DFT results

Compound, Space group, Case, Theory, Remark, Result
4H-carborundum, -, "V_Si, 4H polytype, quasi-cubic (k) Si site, charge +2, no free-carrier scattering, averaged over directions", PBEsol (partly with r2SCAN force constants) + T-matrix and Boltzmann transport, "the same calculation in r2SCAN missed its lab check on dopants that give free carriers; the defect's scattering is probably a little low; the change in the bonds probably reaches beyond the atoms calculated; rough, as its electronic state depends on the k-points; a lower structure may have been missed; this charge state may not be the stable one; sensitive to a small gap between the defect's levels", "threshold defect concentration (10% decrease in lattice thermal conductivity κ_lat, 300 K) 2.3e+18 cm⁻³; threshold defect concentration (50% decrease in lattice thermal conductivity κ_lat, 300 K) 3e+19 cm⁻³"
"a single Ru adatom at a B step (with a triangular microfacet), with Al in every third site of its edge, of Ru(0001)", -, -, transition-state theory on PBEsol, the same calculation in r2SCAN+rVV10 missed its lab check on barriers; functionals disagree on its spin; the added element's arrangement is assumed, terrace hopping rate per path at 25 °C 0.011 s⁻¹; terrace hopping rate per path at 100 °C 8.7 s⁻¹; terrace hopping rate per path at 250 °C 18000 s⁻¹; terrace hopping rate per path at 400 °C 1.3e+06 s⁻¹
cleavage of the GeF₂Br–Br bond in gas-phase GeF₂Br₂, -, -, ωB97M-V//ωB97X-D3(BJ), not checked against measurements, BDE at 0 K 3.17 eV
gaseous Cu, -, name: copper atom, ωB97M-V//ωB97X-D3(BJ), not checked against measurements, adiabatic electron affinity (EA_a) 1.09 eV
NH₃-mediated Si–Ge bond scission in the SiGe model cluster Si(GeH₃)(OH)₂-GeH₃ in water, -, "3 further explicit waters, etchant at 1 mol/L, associative path", LC-ωPBE-D3(BJ)/SMD//B3LYP-D4, this method missed its lab check; ωB97M-V's barriers for Ge and SiGe are far above those from measured etch rates, "largest free energy barrier at 25 °C measured from the reactants or any preceding minimum 86.8 kJ mol⁻¹; log10 k (Eyring, per bond, k in s⁻¹, 25 °C, 1 M etchant) -2.4"
copper dialuminide, I4/mcm, "self-supporting film (orientation (110), thickness 0.99 nm), 9 atomic layers, both faces Al-terminated and cut 1.35 Å above the next Al layer, with 4.9 O atoms/nm² adsorbed in an ordered layer on the top face, 300 K, current along [001], by projection on atomic spheres", r2SCAN, -, "ballistic conductance projected onto the O adsorbate, normalized to the total 3.5 %; G_layer/G_total (ballistic, layer 1 from the top, Al) 6.2 %; G_layer/G_total (ballistic, layer 2 from the top, Al) 3.3 %; G_layer/G_total (ballistic, layer 3 from the top, Cu) 24.1 %; G_layer/G_total (ballistic, layer 4 from the top, Al) 5.3 %; G_layer/G_total (ballistic, layer 5 from the top, Al) 9.5 %"
aqueous cleavage of the Ge-O bond of Ge(GeH3)3-OH (a cluster model of germanium) by F⁻, -, "3 further explicit waters, etchant at 1 mol/L, associative path", ωB97M-V/C-PCM//B3LYP-D4, this method missed its lab check, "largest free energy barrier at 25 °C measured from the reactants or any preceding minimum 72.2 kJ mol⁻¹; log10 k (Eyring, per bond, k in s⁻¹, 25 °C, 1 M etchant) 0.1"
(101̄4) CoCl₂ surface, -, "top Co atom (originally bonded to 5 Cl) carrying 1 DME (DME = 1,2-dimethoxyethane), 1.49 nm² cell", r2SCAN+rVV10, -, "q_Bader(Co) 1.26 e; total ligand charge by Bader partitioning 0.05 e; Δz(Co), outward positive 0.18 Å; smallest bond length linking the cobalt atom to the surface 2.37 Å; number of surface atoms still bonded to the Co atom 5"
"CoSi₂(111) without adsorbates, its outer trilayer consisting of one Co plane between two Si planes", -, "C atom (bonded to 3 H and C) of intact adsorbed acetic acid, coverage 0.91 per nm²", RPBE ΔSCF on r2SCAN+rVV10 geometries, "its lab check passed, but had no case like this; at best metastable, as a reacted form is lower; the hole is probably overscreened in this small cell; a charge-transfer final state, so the main line may lie higher", "C 1s BE (vs. EF, one-point calibration to experiment) 286.15 eV"
bare W(110) versus amorphous Si₃N₄ with 4.3 NH₂ and 4.3 NH per nm², -, "initial uptake of tetrakis(ethylmethylamido)hafnium after the inhibitor acetylacetone (enol) (100 Pa; a full layer wherever it stays), precursor at 10 Pa", transition-state theory on optB88-vdW//r2SCAN+rVV10 (no better than guessing on published processes), "r2SCAN+rVV10 missed its lab check on sticking probabilities; first steps on ideal surfaces, not a film's selectivity; one patch of a glass that a learned potential made; the limits are for a further step that takes 1 s or no time; the slab has a lower form; this approach missed its lab check on selectivity", "lower estimate of log10 of the relative uptake rate, W(110) vs. Si₃N₄, at T = 150 °C 42.3; lower estimate of log10 of the relative uptake rate, W(110) vs. Si₃N₄, at T = 250 °C 33.8; lower estimate of log10 of the relative uptake rate, W(110) vs. Si₃N₄, at T = 350 °C 28.0; upper limit of log10 of the uptake rate on W(110) over that on Si₃N₄ at 150 °C 65.8; upper limit of log10 of the uptake rate on W(110) over that on Si₃N₄ at 250 °C 52.8; upper limit of log10 of the uptake rate on W(110) over that on Si₃N₄ at 350 °C 44.0"
gaseous SiHFI2⁻, -, "doublet, anion of: fluorodiiodosilane", ωB97X-D3(BJ), -, angle between two Si–I bonds 157 deg
one Sc atom on free-standing monolayer 1H-WSe2 with one Se vacancy in the upper face, -, -, RPBE on r2SCAN+rVV10 geometries, not checked against measurements, "out-of-plane diffusion barrier across the sheet from the top side, from the landing site 4.46 eV; Eb(bottom→top) through the sheet, referenced to the landing site 1.76 eV"
"polar orthorhombic ZrO₂ whose cation sites are 6.25% La and 3.12% Ti, with 1.56% of the O sites vacant to compensate", -, "stress-free, one quasi-random Zr29La2TiO63 cell, uniform polarization reversal through the tetragonal structure", LDA, the same calculation in r2SCAN+rVV10 missed its lab check; real films switch at far lower fields, "homogeneous-switching coercive field from the path's steepest slope, forward 8.5 MV/cm; backward intrinsic coercive field (maximum-slope estimate from the switching path) 10.2 MV/cm"
C_Se defect in a free-standing 1T-SnSe₂ monolayer, -, -, rev-vdW-DF2, "depends on the cell's size; the same atoms are lower as another defect; a lower bound, as the guest's own compounds aren't counted; not checked against measurements", "E_f (q = 0), Sn-rich, μ_C from graphite 3.47 eV; E_f (q = 0), Se-rich, μ_C from graphite 3.88 eV"
atomic O adsorbed on Mo(110) precovered with 1.1 PhEt per nm², -, "1.75 nm² cell, PhEt: ethylbenzene", RPBE//rev-vdW-DF2, the same calculation in rev-vdW-DF2 missed its lab check on clean surfaces; the clean surface's cell may differ in width, ΔE_ads relative to the clean surface (positive = weaker adsorption) 0.01 eV
amorphous In-Ga oxide (In:Ga = 1:1), -, "O atom (bonded to 2 In and 1 Ga; 3.63 Å from the defect) at an O vacancy (charge 0; the missing O was bonded to 2 In and 1 Ga; nearest metals Ga at 1.5 Å, In at 1.7 Å, In at 2.7 Å, Ga at 3.1 Å and Ga at 3.2 Å)", LAK on r2SCAN geometries, such values missed their lab check; a learned potential made the glass, nuclear quadrupole coupling constant C_Q of ¹⁷O 5.69 MHz